DFT results

tetragonal MnGaSn (space group I4mm), +1% biaxial strain in the (001) plane; HISS; calculated electronic band gap 0.0 eV
tetragonal TlAs (space group P4/nmm); r²SCAN+rVV10; calculated electronic band gap 0.0 eV
cubic LiTaIrAl (space group F4̄3m), +1.5% biaxial strain in the (001) plane; hybrid DFT (HSE06); calculated electronic band gap 1.0 eV
orthorhombic ordered MgSnS₀.₅Se₁.₅ (space group Pmm2); hybrid DFT (HSE06); calculated electronic band gap 1.1 eV
trigonal ordered ZnS₀.₅Se₀.₅ (space group P3m1), -0.5% biaxial strain in the (0001) plane; DD-RSH-CAM; calculated electronic band gap 3.1 eV
cubic NbVMo₂ (space group Fm3̄m); hybrid DFT (HSE06); calculated electronic band gap 0.0 eV
monoclinic TlCdFI₂ (space group P2₁/m), on the lattice of TlCdFBr2; hybrid DFT (HSE06); calculated electronic band gap 2.8 eV
tetragonal PbSiP₂ (space group I4̄2d); hybrid DFT (HSE06); calculated electronic band gap 0.3 eV
InBr2I (space group C2/m); DFT (LDA); calculated electronic band gap 1.1 eV
tetragonal CdZr (space group P4/nmm); hybrid DFT (HSE06); calculated electronic band gap 0.0 eV
tetragonal CuAgHgSnS₄ (space group I4̄), +1.5% biaxial strain in the (001) plane; DFT (LDA); calculated electronic band gap 0.0 eV
monoclinic ScSb₂Se₂S₂Br (space group C2/m), +2% uniaxial strain along [010]; r²SCAN+rVV10; calculated electronic band gap 1.4 eV